Task: estimate the SOGGA result for hexagonal Y6PdBi2 intermetallic (P-62m).
Answer: density of states within about 0.2 eV of the Fermi level 1.502 states/eV per atom

Task: estimate the HSE06 result for Hf3ZrPd2 (P4mm).
Answer: density of states within about 0.2 eV of the Fermi level 0.508 states/eV per atom

Task: estimate the HSE06 result for the (0 0 1) surface plane of cubic lanthanum rhodium silicide (LaRhSi) (P213) (thickness t = 6.3 Å).
Answer: density of states within about 0.2 eV of the Fermi level 0.414 states/eV per atom

Task: estimate the r2SCAN result for the (0 0 1) surface plane of monoclinic Rh4Co intermetallic (C2/m) (thickness t = 5.6 Å).
Answer: density of states within about 0.2 eV of the Fermi level 1.254 states/eV per atom, spin polarisation near the Fermi level -15.62 % and largest spin moment on one atom 2.208 μB

Task: estimate the r2SCAN result for a slab cut parallel to the (110) plane of Y2CuGa intermetallic (roughly 7 Å in thickness, outermost Ga sites occupied by Al).
Answer: density of states within about 0.2 eV of the Fermi level 0.603 states/eV per atom

Task: estimate the HSE06 result for the (100) surface of Nb2Rh (I4/mcm) (12.4 Å film).
Answer: density of states within about 0.2 eV of the Fermi level 0.839 states/eV per atom

Task: estimate the r2SCAN+SOC result for the (0 1 0) surface plane of orthorhombic iron nitride (FeN2) (Pnnm) (thickness t = 4.6 Å).
Answer: density of states within about 0.2 eV of the Fermi level 0.324 states/eV per atom, largest spin moment on one atom 1.877 μB and largest orbital moment on one atom, in size 0.048 μB

Task: estimate the r2SCAN+D3(BJ)-ATM result for the (0 1 0) surface plane of monoclinic ordered InAs0.25Sb0.75 (C2/m) (thickness t = 6.2 Å) (remark: doubtful).
Answer: density of states within about 0.2 eV of the Fermi level 0.527 states/eV per atom